Q: What does DFT (r2SCAN) give for Bi on Al's site in alpha-Al2O3 (space group R-3c) (in its lowest form at each charge) (remark: the supercell may bias an open shell's anisotropy; not checked against measurements)?
A: The slope of the formation energy with tensile biaxial strain in the (001) plane (charge +1, Fermi level at the valence band top) is -376 meV/% and the slope of the formation energy with tensile strain under uniaxial stress along [100] (charge +1, Fermi level at the valence band top) is -133 meV/%.

Q: What does ωB97X-D3(BJ) give for vapor-phase H2 addition to OsO4 producing OsH(O)3(OH) (remark: a species has a lower, rearranged form)?
A: The reaction entropy at 298 K and 1 bar is -98.0 J/(mol K) and the zero-point contribution to the reaction enthalpy is 25.5 kJ/mol.

Q: What does rev-vdW-DF2 give for Si in place of one Mo atom in the top plane of the Mo(110) surface?
A: The height of Si above the clean surface's top atoms is 0.03 Å, the displacement of Si from the lattice site is 0.03 Å, the distance from Si to the nearest Mo is 2.71 Å, the Bader charge of Si is -0.48 e and the largest displacement of a host atom is 0.04 Å.

Task: estimate the r2SCAN on HSE06 geometries result for B on Si's site next to a vacancy of Si in diamond cubic Si (space group Fd-3m) (charge -1, spin 1, about C3v symmetry) (remark: such values missed their lab check; not corrected for spin contamination).
Answer: zero-field splitting D (spin-spin part only) 679 MHz and size of the zero-field splitting E (spin-spin part only) 0.00 MHz

Q: What does DD-r2SCAN give for a C–Ti defect pair (C_N–Ti_Al) in wurtzite aluminum nitride (minimum-energy configuration at every charge state) (remark: not checked against measurements)?
A: The relaxation volume (charge -1, Fermi level at the valence band top) is 9.0 Å³, the relaxation volume (charge -1, Fermi level at the conduction band bottom) is 2.0 Å³, the slope of the formation energy with tensile biaxial strain in the (001) plane (charge -1, Fermi level at the valence band top) is -336 meV/%, the slope of the formation energy with tensile strain under uniaxial stress along [100] (charge -1, Fermi level at the valence band top, minimum over orientations) is -136 meV/% and the slope of the formation energy with tensile strain under uniaxial stress along [100] (charge -1, Fermi level at the valence band top, maximum over orientations) is -111 meV/%.

Q: What does ωB97M-V/SMD//B3LYP-D4 with 12 explicit outer waters plus a DLPNO-CCSD(T) correction found without them give for the aqueous-phase ligand exchange between [MoO2(C2H4NO2)(OH)(H2O)] and C2H5NO2 yielding [MoO2(C2H4NO2)(C2H5NO2)(OH)] + H2O (ligand, in any protonation state: glycinate) (remark: not checked against measurements, and ωB97M-V/SMD's mean absolute error on binding constants is 1.8 log units)?
A: The log10 of the equilibrium constant at 25 °C is 1.2.

Task: estimate the PBE0-D3(BJ)//ωB97X-D3(BJ) result for the gas-phase dissociative electron attachment e⁻ + RuCl2(OH) → RuCl2⁻ + OH (remark: not checked against measurements; a ground state's spin is unsure).
Answer: thermochemical threshold energy at 0 K -0.03 eV

Task: estimate the r2SCAN+rVV10 result for P21/c Hf0.5Zr0.5O2 with 3.12% of the cations replaced by Ba, charge-balanced by O vacancies at 1.56% site concentration (εxx = εyy = -1% referred to the polar phase's (001) plane, this phase's own lowest-energy orientation, one SQS realization, Zr16Hf15BaO63).
Answer: effective coordination number of O 3.3 and mean bond length of O 2.123 Å

Q: What does ωB97M(2) with measured sublimation enthalpies and rev-vdW-DF2's formation energy of the solid give for the reaction Ir(CH2CHCH2)3(g) + AlCl3(g) + 3 H2(g) → IrAl(s) + 9/2 C2H4(g) + 3 HCl(g) (remark: the same calculation in ωB97M-V missed its lab check)?
A: The reaction enthalpy at 298 K is 1.97 eV.

Task: estimate the ωB97X-D3(BJ) result for gaseous AlH2(NH3)⁻ (singlet, in loosely held pieces, anion of: amminedihydridoaluminium).
Answer: Hirshfeld charge on the Al atom -0.41 e

Task: estimate the DFT (r2SCAN) result for a Hf atom (bonded to 6 O at 1.99 to 2.33 Å and 1 N at 2.42 Å; 2.6 Å into the amorphous HfO2 from the electrode's outer plane) in a stack of amorphous HfO2 layer between (001)-oriented TiN electrodes (remark: one small model of the interface; the stack has a lower, rebuilt form).
Answer: Bader charge of Hf (ground state) 2.68 e and gain of electrons on the atom with a core hole (in the bands within about 1 eV of the Fermi level) 0.59

Q: What does ωB97M-V/SMD//B3LYP-D4 give for the first transition state in the aqueous cleavage of the Si-C bond of Si(OH)3-C≡CH (a cluster model of a low-k film, as made or after a plasma) by HF (3 further explicit waters, etchant at 1 mol/L, associative path; at this point: Si-F forms and 2 H transfers)?
A: The Si-C Wiberg bond order (bond to the leaving group) is 0.71, the intrinsic atomic orbital charge on the central Si is 1.82 e, the intrinsic atomic orbital charge on the leaving C is -0.48 e and the Si-F Wiberg bond order (forming bond) is 0.25.

Task: estimate the BEEF-vdW on rev-vdW-DF2 geometries result for an ordered monolayer of the thiol C6H5F9S (R-SH → RS* + H*, R = 1H,1H,2H,2H-perfluorohexyl, H* on a surface anion) on clean Cu2O(111) surface (molecules packed at 1.61 per nm², 1 to a cell) (remark: this kind of calculation missed its lab check; such changes were mostly too negative; a non-stoichiometric surface may be more stable; includes a rearrangement of the surface).
Answer: change in work function on coating (the step in the vacuum level, with no band bending) -1.01 eV

Task: estimate the rev-vdW-DF2 result for Ni(CH2CHCH2)2* ⟶ Ni(CH2CHCH2)(CH2CCH2)* + H* at the Ni-terminated (100) facet of δ-phase Ni2Si (lattice constants b < a < c) (remark: this method missed its lab check).
Answer: activation barrier from the adsorbed reactant 0.80 eV and energy of the transition state relative to the gas-phase reactant -2.07 eV

Q: What does r2SCAN-D4//ωB97X-D3(BJ) give for gaseous BOF2 (name: difluorooxoboron) (remark: not checked against measurements)?
A: The vertical ionization energy is 13.64 eV, the adiabatic ionization energy is 13.13 eV, the vertical electron affinity is 2.94 eV, the adiabatic electron affinity is 3.50 eV and the anion vertical detachment energy is 4.08 eV.

Task: estimate the optB88-vdW//rev-vdW-DF2 result for the decomposition of surface-bound SiHF2 to surface-bound SiF2 and hydrogen adatom on Rh(111) (remark: not checked against measurements).
Answer: reaction energy (each species adsorbed separately) -0.90 eV

Q: What does PBE0-D4//rev-vdW-DF2 give for the sublimation 1/2 La2(C4H14NSi2)6(s) → LaC12H42N3Si6(g) (C4H14NSi2 has SMILES C[SiH](C)[N-][SiH](C)C) (molecular crystal, space group P-1, 2 formula units per primitive cell) (remark: the same calculation in rev-vdW-DF2 missed its lab check on differences between like compounds)?
A: The static sublimation energy (no vibrations) is 170.5 kJ/mol and the sublimation enthalpy at 298 K is 163.7 kJ/mol.

Q: What does transition-state theory on RPBE//r2SCAN+rVV10 give for the reaction P (second layer) + Si (top layer) → P (top layer) + Si (second layer) (direct exchange between the top two layers; the two bonded atoms swap places directly, with no adatom or vacancy to help) on clean silicon (001) 2×1 surface under an equibiaxial in-plane strain of −1.5% (2.29 nm² surface cell) (remark: not checked against measurements; a higher saddle may lie on the way; its electronic state is in doubt)?
A: The log10 of the rate constant of crossing the barrier in s⁻¹ (400 °C) is 4.4, the log10 of the rate constant of crossing the barrier in s⁻¹ (600 °C) is 6.5, the log10 of the rate constant of crossing the barrier in s⁻¹ (800 °C) is 7.7 and the log10 of the rate constant of crossing the barrier in s⁻¹ (1000 °C) is 8.6.

Q: What does hybrid DFT (HSE06) give for a N–Cu defect pair (N_O–Cu_i) in α-quartz silica (space group P3221) (charge +2, spin 1, about C1 symmetry, nucleus: Si with 3 O at 1.57 to 1.64 Å and 1 N at 1.77 Å, 1.77 Å from the atom with the most spin, mean of 2 alike)?
A: The net spin on the atom (in its Voronoi cell) is -0.001 electrons, the net s spin on the atom (in its PAW sphere) is -0.004 electrons, the net p spin on the atom (in its PAW sphere) is -0.007 electrons and the net d spin on the atom (in its PAW sphere) is 0.001 electrons.

Q: What does rev-vdW-DF2 give for the net ALD reaction NbF5(g) + 13/2 SiH2I2(g) → NbSi2(s) + 13/2 H2(g) + 13/4 SiI4(g) + 5/4 SiF4(g) (remark: this method missed its lab check, putting depositions too far uphill)?
A: The electronic reaction energy is -3.75 eV, the reaction free energy with each gas at 1 bar (200 °C) is -4.86 eV, the reaction free energy with each gas at 1 bar (300 °C) is -5.06 eV and the reaction free energy with each gas at 1 bar (400 °C) is -5.27 eV.

Q: What does hybrid DFT (HSE06) give for Zr on Ga's site in InGaZnO4 (space group P2/m) (with its cations ordered, in its lowest form at each charge) (remark: not checked against measurements)?
A: The lowest principal value of the elastic dipole (positive if it expands the crystal) (charge +1, Fermi level at the valence band top) is 8.4 eV, the middle principal value of the elastic dipole (positive if it expands the crystal) (charge +1, Fermi level at the valence band top) is 8.5 eV and the highest principal value of the elastic dipole (positive if it expands the crystal) (charge +1, Fermi level at the valence band top) is 16.7 eV.

Q: What does PBEsol + dilute-defect thermodynamics give for antisite Au on the Al sublattice in AuAl (space group P21/m) (mult. 2, site sym. m, lowest such form obtained, beta = 92°) (remark: not checked against measurements)?
A: The effective (Arrhenius) formation energy at 300 °C (stoichiometric crystal) is 0.96 eV, the effective (Arrhenius) formation energy at 300 °C (0.2 at.% excess Al) is 1.93 eV and the effective (Arrhenius) formation energy at 300 °C (0.2 at.% excess Au) is -0.01 eV.

Task: estimate the r2SCAN+rVV10+SOC result for O adatom on freestanding monolayer 1T-HfSe2 (remark: the same atoms are lower as another defect; such values missed their lab check).
Answer: transition level above valence band (0/-2) 1.06 eV, transition level below conduction band (0/-2) -0.27 eV and transition level relative to the vacuum level (0/-2) -4.66 eV

Q: What does ωB97M-V//ωB97X-D3(BJ) give for gaseous In(NH2) (name: amidoindium)?
A: The N 2p share of the orbital emptied by vertical ionization is 91 %, the In 5p share of the orbital emptied by vertical ionization is 7 % and the root-mean-square radius of the orbital emptied by vertical ionization is 1.2 Å.